We ran LDA on rescaled PBEsol geometries on the (11 -1 1) surface of cobalt in Fm-3m (unreconstructed (100) vicinal) (remark: not checked against measurements) and found that its surface energy is 3.30 J/m². When the (597) facet of nickel disilicide (CaF2 type, unreconstructed, vicinal of (111), intact Si-Ni-Si terrace layer, 3rd lowest-energy edge (PBEsol, midpoint μ), min. CN = 4 at Ni, ΔN_Si = −1 per period vs. bulk + terraces) is calculated with LDA on rescaled PBEsol geometries (remark: not checked against measurements), the surface energy (chemical potentials midway between the pure elements' limits) is 1.51 J/m². When the (331) facet of nickel in Fm-3m (unreconstructed (111) vicinal) is calculated with r2SCAN+rVV10 on rescaled PBEsol geometries (remark: not checked against measurements), the surface energy is 2.76 J/m². Measurements on Ni (Fm-3m) find a mean surface energy of 2.28 J/m² (solid-vapor surface). We ran RPBE on rescaled PBEsol geometries on the (0 1 -1 11) surface of titanium in P63/mmc (unreconstructed (0001) vicinal) (remark: not checked against measurements) and found that its surface energy is 1.89 J/m². We ran HSE06 on r2SCAN+rVV10 geometries on a β-Ga2O3 film (C2/m phase, (-201) orientation, free-standing, 4 cation layers) (indices defined for lattice constants 12.2, 3.0, 5.8 Å, nothing adsorbed) (remark: not checked against measurements) and found that its surface energy (mean of both faces) is 0.96 J/m². When free-standing TiO2 in the rutile structure (P42/mnm, (110) slab, thickness = 4 cation layers) (2×1 cell, 1 × (3 O replaced by 2 N) on each face per 38 Å² cell) is calculated with LDA on r2SCAN+rVV10 geometries (remark: not checked against measurements), the surface energy (mean of both faces, relative to the crystal and free NH3 and H2O at 0 K) is 2.75 J/m², the energy change from the bare film (per 3 O replaced by 2 N, taking up NH3 and giving off H2O, negative if favorable) is 4.718 eV and the magnitude of the difference between its faces' vacuum levels is 0.00 eV. We ran one-shot HSE06 on r2SCAN+rVV10 orbitals and geometries on a substrate-free Hf0.5Zr0.5O2 film 3 cation layers thick, cut parallel to the (101) plane of the tetragonal P42/nmc crystal (planes indexed in a 3.6 × 3.6 × 5.2 Å lattice, alternating hafnium and zirconium planes, 2 F replacing oxygen at each of 4 site(s) per 45 Å² per face) (remark: not checked against measurements; it may have no barrier to the lower form; only metastable) and found that its surface energy (mean of both faces, relative to the crystal and free HF and H2O at 0 K) is -0.61 J/m² and its energy relative to the bulk monoclinic (P21/c) phase and free HF and H2O at 0 K is -158.8 meV per cation. We ran HSE06 on r2SCAN+rVV10 geometries on a suspended 6-cation-layer-thick membrane cut parallel to the (010) plane of polar orthorhombic HfO2 (Pmn2_1) (1 adsorbed H2O per face per 26 Å² surface unit cell, indices based on a 3.4 × 5.1 × 3.8 Å unit cell) (remark: the same calculation in r2SCAN+rVV10 missed its lab check) and found that its surface energy (mean of both faces, relative to the crystal and free H2O at 0 K) is 0.40 J/m² and its energy change from the bare film (per H2O taken up, negative if favorable) is -0.765 eV. We ran RPBE on rescaled PBEsol geometries on the (4 3 -1) surface of tungsten disilicide (vicinal to (110), C11b, unreconstructed, stoichiometric, most stable PBEsol step edge at the centre of the chemical-potential window, least coordinated atom Si, CN 5) (remark: not checked against measurements) and found that its surface energy is 2.17 J/m². When a free-standing (110) film of 4 cation layers cut from rutile (P42/mnm) SnO2 (2×1 cell, with 2 NH3 taken up on each face per 43 Å² cell) is calculated with r2SCAN on r2SCAN+rVV10 geometries (remark: not checked against measurements), the surface energy (mean of both faces, relative to the crystal and free NH3 at 0 K) is 0.09 J/m², the energy relative to the bulk rutile (P42/mnm) phase and free NH3 at 0 K is 28.8 meV per cation and the energy change from the bare film (per NH3 taken up, negative if favorable) is -1.634 eV. We ran one-shot HSE06 on r2SCAN+rVV10 orbitals and geometries on an isolated (01-11)-oriented La2O3 film with 6 cation layers, taken from the hexagonal P-3m1 structure (2×1 slab with H2O adsorbed on both sides, 8 per 55 Å² on each, indexed to a 3.9 × 3.9 × 6.1 Å cell) (remark: the same calculation in r2SCAN+rVV10 missed its lab check) and found that its surface energy (mean of both faces, relative to the crystal and free H2O at 0 K) is -1.15 J/m² and its energy change from the bare film (per H2O taken up, negative if favorable) is -0.779 eV. We ran LDA on r2SCAN+rVV10 geometries on a free-standing 6-cation-layer film of BCT-AlN (P42/mnm) with (100) faces (2×1 slab with HF adsorbed on both sides, 2 per 33 Å² on each, indexed to a 5.3 × 5.3 × 3.1 Å cell) (remark: not checked against measurements) and found that its surface energy (mean of both faces, relative to the crystal and free HF at 0 K) is -1.19 J/m², its energy relative to the bulk wurtzite (P63mc) phase and free HF at 0 K is -121.5 meV per cation, its energy of the crystal that it was cut from relative to the bulk wurtzite (P63mc) phase is 81.2 meV per cation and its energy change from the bare film (per HF taken up, negative if favorable) is -3.031 eV. When the 6-cation-layer CeO2(100) slab (fluorite, Fm-3m) in vacuum (substitutional NH on O sites, 1 per side per 29 Å² cell) is calculated with r2SCAN+rVV10 (remark: not checked against measurements), the surface energy (mean of both faces, relative to the crystal and free NH3 and H2O at 0 K) is 2.57 J/m², the energy relative to the bulk cubic (fluorite, Fm-3m) phase and free NH3 and H2O at 0 K is 786.9 meV per cation and the energy change from the bare film (per O replaced by NH, taking up NH3 and giving off H2O, negative if favorable) is 1.194 eV.